alpha-Al2O3, mercury incorporated on the aluminum sublattice, charge -1, atom: Al with 6 O at 1.91 to 1.92 Å, 3.0 Å from the defect | PBEsol ΔSCF on r²SCAN geometries (remark: such values missed their lab check, which had only other elements) | Al 2p BE shift vs. pristine crystal -0.70 eV